According to GGA-PBEsol, GdTi₇C₈ (P4/mmm, no. 123) (large pair separation) has a shortest distance between the two Gd atoms of 4.372 Å.